First-principles data

perovskite YScO3, scandium antisite on the yttrium site, at the allowed chemical potentials that minimize its formation energy
functional: r²SCAN with HSE06 band edges
remark: further charges may be stable
formation energy in the 0 charge state with the Fermi level at the valence band maximum: 0.66 eV
formation energy in the -1 charge state with the Fermi level at the valence band maximum: 6.09 eV
formation energy in the -2 charge state with the Fermi level at the valence band maximum: 11.85 eV

K3Ag3As2 in R-3m, No. 166, hydrogen at an interstitial site, at the allowed chemical potentials that minimize its formation energy
functional: r²SCAN+rVV10 with HSE06 band edges
formation energy in the +1 charge state with the Fermi level at the valence band maximum: 0.59 eV
formation energy in the 0 charge state with the Fermi level at the valence band maximum: 1.93 eV
formation energy in the -1 charge state with the Fermi level at the valence band maximum: 2.99 eV